With r2SCAN, we obtain for the (001) surface of Sc2TiNbGe2 (space group P-4m2) (14.6 Å film) a work function φ of 2.83 eV.
Calculations on Ga substituting for Si in Mo4C3Si (space group Pmm2) (1 in 4) with PBEsol yield a substitutional energy of 1.57 eV.
With MS2, we obtain for Fe substituting for Si in Mg2SiO4 (space group P-3m1) (1 in 6) (remark: doubtful: the run may have ended in a false, metastable or unconverged electronic or spin state) a calculated gap between the highest occupied and lowest unoccupied levels of 0.000 eV.
With r2SCAN, we obtain for neutral O at an interstitial site (O_i) in monoclinic La3Pt2Zn4 (space group C2/m) (27-atom supercell) a maximum change in position of a host atom of 0.341 Å.
With r2SCAN+D3(BJ), we obtain for the (100) surface of β-platinum dioxide (film thickness 11.2 Å) a work function φ of 6.86 eV.
With LAK, we obtain for cubic Li2RhAl (space group F-43m) a N(E) within ~0.4 eV of E_F of 0.294 states/eV per atom.
Calculations on AuAl (space group P63/mcm) with MACE-MPA-0 (machine-learned potential) yield a formation energy from the elements of -0.29 eV atom⁻¹. Measurements on AuAl (phase not stated) find a formation enthalpy of -18.5 kcal/mol, or -0.401 eV/atom (298 K).
With r2SCAN, we obtain for orthorhombic GeSi8C3 (space group Pmm2) a cell parameter a of 3.440 Å, a length of lattice vector b of 10.61 Å and a length of lattice vector c of 4.970 Å.